DFT results

FeCuI2Cl2 [C2, monoclinic]
functional: r2SCAN+U+rVV10
nearest neighbours (Fe–Cl): 2.24 Å
nearest neighbours (Cu–Cl): 2.30 Å
nearest neighbours (Fe–I): 2.56 Å

Be2Te7Cl6 [Pnnm]
functional: r2SCAN+rVV10
nearest neighbours (Be–Cl): 1.98 Å
nearest neighbours (Te–Te): 2.79 Å

PaRb2Si3O9 [P6_3/m, hexagonal]
functional: r²SCAN
nearest neighbours (Si–O): 1.61 Å
nearest neighbours (Pa–O): 2.27 Å
nearest neighbours (Rb–O): 2.97 Å

ScBaRbSi3O9 [P2_1/c, monoclinic]
functional: r²SCAN
nearest neighbours (Si–O): 1.59 Å
nearest neighbours (Sc–O): 2.05 Å
nearest neighbours (Ba–O): 2.65 Å
nearest neighbours (Rb–O): 2.98 Å